First-principles data

| formula | symmetry | system | theory | remark | result |
|---|---|---|---|---|---|
| rhombohedral sodium lanthanum oxide (NaLaO2) | #160 | - | PET-MAD-S 1.6 (machine-learned potential) | without LO-TO splitting | highest Γ-point phonon frequency 409 1/cm |
| monoclinic In2Al2N3P | #8 | uniaxial [001] strain of +1.5% | HSE03 | - | calculated band gap 0.3 eV |
| orthorhombic Mg4STeSe2 | #38 | - | r²SCAN | - | cell volume per atom 27 Å³/atom |
| tetragonal Al2SbAs | #115 | - | GGA-PBEsol | - | average lattice thermal conductivity at 300 K 37.43 W/m-K; lattice contribution to the thermal conductivity normal to the c axis at 300 K 38.66 W/m-K; c-axis component of the lattice thermal conductivity tensor at 300 K 34.98 W/m-K; direction-averaged lattice contribution to the thermal conductivity at 300 K with every element isotopically pure 38.01 W/m-K |
| hexagonal ZrMoP | #189 | - | PBEsol+DMFT | - | calculated band gap 0.0 eV |
| triclinic InBi3Sb4O12 | #1 | - | SevenNet-l3i5 (machine-learned potential) | doubtful: it relaxed to a cell whose proportions differ from the given one's by over 8% | GH 13.66 GPa; polycrystalline Young's modulus (Hill) 31.75 GPa; maximum zone-centre vibrational frequency of the computational cell 668.0 1/cm; mixing energy relative to BiSbO3 and InSbO3 in the Pna21 structure 12.97 meV/atom; Poisson's ratio (Voigt–Reuss–Hill average) 0.162; isotropic aggregate VP 2.385 km s⁻¹ |
| trigonal NiCu2 | #164 | - | HISS | - | cell volume per atom 11 Å³/atom |
| tetragonal MgScNS | #123 | - | r²SCAN | - | maximum zone-centre vibrational frequency of the computational cell 504.9 1/cm |
| orthorhombic In5As2Sb3 | #44 | ε_biax = -4.5% in the (001) plane, all other strains zero | GGA-PBEsol | - | lowest ω_opt(Γ) (< 0 if imaginary) 12.83 1/cm |
| trigonal CdHgZn2Se4 | #156 | [11-20]–[1-100] shear strain: +4.5% | PET-OMAD-S (machine-learned potential) | without LO-TO splitting | highest Γ-point phonon frequency 223 1/cm |
| monoclinic Fr4SeS5 | #8 | - | HSE | - | calculated band gap 2.2 eV |
| Cs3Bi3Te2SSe3 | Cm | - | optB88-vdW | - | enthalpy of formation -0.8 eV atom⁻¹ |
| cubic Cr2Co | #227 | ε_biax = -1.5% in the (111) plane, all other strains zero | PET-MAD-S 1.6 (machine-learned potential) | - | lowest ω_opt(Γ) (< 0 if imaginary) 144.9 1/cm |
| CaPtFeSi2 | I-4m2 | - | HSE | - | elastic stiffness c33 217.3 GPa; elastic stiffness c44 85.68 GPa; Poisson's ratio (Voigt–Reuss–Hill average) 0.214; isotropic aggregate VP 5.928 km s⁻¹; transverse acoustic velocity vT in polycrystalline form 3.576 km s⁻¹; Debye characteristic temperature from elastic data 467.2 K |
| tetragonal Fe3CoPd2 | #123 | with the lattice vectors of Fe3CoNi2 | GGA-PBEsol | - | average nearest-neighbor distance 2.412 angstrom; mean distance between the palladium site and the 12 closest atoms 2.527 angstrom |
| rhombohedral AuInS2 | #166 | - | GGA-PBEsol | - | GH 14.61 GPa; polycrystalline Young's modulus (Hill) 40.85 GPa; elastic stiffness c11 74.61 GPa; elastic stiffness c12 36.33 GPa; elastic stiffness c13 57.23 GPa |